Calculated properties

| formula | symmetry | system | theory | remark | E_surf [J m⁻²] |
|---|---|---|---|---|---|
| CsRbPdGe2 | P-1 | (10-1) facet | r2SCAN+rVV10 | - | 0.4 |
| Ag11GaMoAs3Se16 | Pm | (100) facet | r2SCAN+rVV10 | - | 0.3 |
| ordered Ba0.75Sr2.25BiBr3 | C2 | (20-1) facet | DFT-r2SCAN | - | 0.2 |
| Zr2VSi2 | P4/mbm | (221) surface | DFT-r2SCAN | - | 2.1 |
| 3R-boron nitride | - | (01-18) facet | DFT-r2SCAN | may be polar | 3.0 |
| CdAl2SiSb4 | I-42m | (116) facet | r2SCAN+rVV10 | - | 0.8 |
| HfNi3 | I4/mmm | (112) facet, no spin | DFT-r2SCAN | - | 2.5 |
| BiSe (bismuth monoselenide) | Cmcm | (010) facet | r2SCAN+D4 | perhaps lowered by a distortion | 0.2 |
| Y3GaC | Pnma | (001) facet | DFT-r2SCAN | perhaps lowered by a distortion | 1.2 |
| YbGeF6 | R-3 | (01-15) facet | DFT-r2SCAN | - | 0.0 |
| LaYCoAlO6 | Pc | (111) surface, no spin | DFT-r2SCAN | - | 1.6 |
| Pt8Ge | P-31m | (0001) surface | DFT-r2SCAN | - | 1.4 |
| Ba4Ag3Si20 | R3c | (11-20) facet | DFT-r2SCAN | - | 0.9 |
| CoRuP2 | P21/m | (111) facet, no spin | DFT-r2SCAN | - | 1.4 |
| LaBi3S8 | Cm | (310) facet | r2SCAN+rVV10 | - | 0.6 |
| Sc2IrTe6 | P-3m1 | (0001) facet | r2SCAN+rVV10 | - | 0.2 |
| KAlAs2S5 | P1 | (11-1) facet | DFT-r2SCAN | - | 0.4 |
| CoNi3Si8 | Pm-3m | (221) facet, no spin | DFT-r2SCAN | - | 1.5 |
| HfZr2Ge | P42/n | (201) facet | DFT-PBEsol | - | 2.0 |
| CuNb29N50 | Amm2 | (010) surface | DFT-r2SCAN | - | 0.8 |
| CsAgTe | P-1 | (02-1) facet | r2SCAN+rVV10 | - | 0.3 |
| Ba2AgO3 | Immm | (110) surface | r2SCAN+rVV10 | - | 0.7 |
| InGaAs2 | Pmn21 | (122) surface | r2SCAN+rVV10 | - | 0.8 |
| ordered TlInSe0.5S1.5 | Fmm2 | (101) facet | r2SCAN+rVV10 | - | 0.3 |